crystal  case  functional  remark  Arrhenius activation energy of the reaction from the adsorbed state (250 °C) [eV]  log10 of the rate constant of the reaction from the adsorbed state in s⁻¹ (250 °C)  log10 of the reverse rate constant in s⁻¹ (250 °C)  log10 of the forward rate per site in s⁻¹, ignoring the reverse reaction (250 °C)
amorphous SiO2 with 4.1 OH per nm²  reaction O-H* + Ru(cymene)(chd) → O-Ru(cymene)(chd·H)* (Ru(cymene)(chd) = (1,3-cyclohexadiene)(p-cymene)ruthenium) at a full inhibitor layer of (dimethylamino)trimethylsilane (bound by SiMe3(NMe2) + H* → SiC3H9* + C2H7N; 2.8 per nm²), less one molecule per cell,, 1.45 nm² cell, gas at 10 Pa  transition-state theory on rev-vdW-DF2//r2SCAN+rVV10  not checked against measurements; an unconfirmed saddle; one patch of a glass that a learned potential made; the slab has a lower form; with estimated vibrations  1.35  -1.1  9.8  -9.4